Q: What does r²SCAN give for a Hf atom occupying a Zr lattice site (16-fold site) in Zr4CuN2 in P21/m (site fraction 1/16)?
A: The density of states within about 0.4 eV of the Fermi level is 0.459 states/eV per atom.

Q: What does r²SCAN give for a neutral Os vacancy in Cs2OsCl4Br2 in I4/mmm (36 atoms per supercell)?
A: The density of states within about 0.4 eV of the Fermi level is 0.631 states/eV per atom, the spin polarisation near the Fermi level is 3.82 %, the net spin moment of the cell is 7.997 μB and the largest spin moment on one atom is 2.094 μB.

Task: estimate the SCAN+rVV10 result for a Pb atom occupying a Ni lattice site in γ′-trinickel aluminide in Pm-3m (4.17% Pb doping).
Answer: density of states within about 0.4 eV of the Fermi level 0.612 states/eV per atom, spin polarisation near the Fermi level -34.46 %, net spin moment of the cell 4.119 μB and largest spin moment on one atom 0.377 μB

Q: What does HSE give for a Bi atom occupying an As lattice site (4-fold site) in La2Pd4As3Te in P-4m2 (8.33% Bi doping)?
A: The density of states within about 0.4 eV of the Fermi level is 0.364 states/eV per atom.

Task: estimate the r²SCAN result for a neutral Ta vacancy (next to 4 Nb and 4 Ta) in ordered Ta0.75Nb0.25 in P4/mmm (32 atoms per supercell) (remark: doubtful).
Answer: density of states within about 0.4 eV of the Fermi level 1.153 states/eV per atom

Task: estimate the LDA result for Y5Ni2Te in Fmmm.
Answer: density of states within about 0.4 eV of the Fermi level 1.037 states/eV per atom

Q: What does GGA-PBEsol give for a Ge atom occupying an Al lattice site in Co4PtNiAl2 in C2/m (site fraction 1/8)?
A: The density of states within about 0.4 eV of the Fermi level is 1.122 states/eV per atom, the spin polarisation near the Fermi level is -50.47 %, the net spin moment of the cell is 21.48 μB and the largest spin moment on one atom is 1.332 μB.

Q: What does HSE03 give for a neutral Cu vacancy (site 2 of 3) in ZrCu7Al5 in Cm (26 atoms per supercell)?
A: The density of states within about 0.4 eV of the Fermi level is 0.282 states/eV per atom.